First-principles data

## TeI4 (space group P-1), Se substituting for I (1-fold site), 1 in 24
r2SCAN+D3(BJ) results
theoretical widest gap in the density of states around EF: 1.059 eV
theoretical electronic gap between occupied and empty levels: 0.000 eV

## MnNiSe₂O₈ (space group P3̄m1, No. 164), neutral Mn on the Se site, 36-atom cell
r2SCAN0 results
remark: not the ground state; doubtful: the run may have ended in a false, metastable or unconverged electronic or spin state
theoretical widest gap in the density of states around EF: 2.515 eV
theoretical electronic gap between occupied and empty levels: 2.515 eV
M_tot per cell: 20 Bohr magnetons

## YSO (space group Cmce, No. 64), neutral native O interstitial, 36-atom cell
HSE06 hybrid DFT results
theoretical widest gap in the density of states around EF: 2.329 eV
theoretical electronic gap between occupied and empty levels: 2.329 eV

## ZrSn₃S₈ (space group P3̄m1, No. 164), S-site P (site 4 of 4), 1 in 24
DFT-LDA results
remark: doubtful
theoretical widest gap in the density of states around EF: 0.322 eV

## BaSrTe₂ (space group P4/mmm, No. 123), neutral Te vacancy (next to 2 Ba and 4 Sr), 32-atom cell
HSE06 hybrid DFT results
theoretical widest gap in the density of states around EF: 1.817 eV
M_tot per cell: 0.000 Bohr magnetons
highest spin magnetic moment among all atomic sites: 0.000 Bohr magnetons

## In7P4As3 (space group Cm), Hg substituting for In (site 3 of 7), 14.3% Hg
MGGAC results
theoretical widest gap in the density of states around EF: 1.071 eV
theoretical electronic gap between occupied and empty levels: 0.000 eV

## LaAuS₂ (space group Pc, No. 7), neutral native S interstitial, 32-atom cell
GW (G₀W₀@r2SCAN) results
theoretical widest gap in the density of states around EF: 2.752 eV
theoretical electronic gap between occupied and empty levels: 2.752 eV

## ScInAl6N8 (space group P3m1), neutral Al vacancy (site 3 of 6), 48-atom cell
HSE06 hybrid DFT results
theoretical widest gap in the density of states around EF: 0.774 eV
theoretical electronic gap between occupied and empty levels: 0.416 eV
M_tot per cell: 3 Bohr magnetons
highest spin magnetic moment among all atomic sites: 0.513 Bohr magnetons

## cadmoselite (CdSe), Cd-site Nb, 12.5% Nb
DSH results
remark: doubtful: the moment doesn't fit the electron count, so bands are partly filled on this k-mesh
theoretical widest gap in the density of states around EF: 0.898 eV
theoretical electronic gap between occupied and empty levels: 0.000 eV
M_tot per cell: 2.75 Bohr magnetons
highest spin magnetic moment among all atomic sites: 1.885 Bohr magnetons
observed: CdSe (P63mc): band gap = 1.75 eV (n-type)

## Li₂TiF₆ (space group P3̄1m, No. 162), F-site O, 16.7% O
DSH results
remark: doubtful
theoretical widest gap in the density of states around EF: 7.112 eV

## Tl₅Te₂Br (space group I4/mcm, No. 140), Br-site Cl, 1 in 4
DD-r2SCANH results
theoretical widest gap in the density of states around EF: 0.707 eV
theoretical electronic gap between occupied and empty levels: 0.707 eV

## ZnInAlTe₄ (space group I4̄, No. 82), In-site Pb, 1 in 8
M05 results
remark: doubtful
theoretical widest gap in the density of states around EF: 1.135 eV
theoretical electronic gap between occupied and empty levels: 1.135 eV
M_tot per cell: 1 Bohr magnetons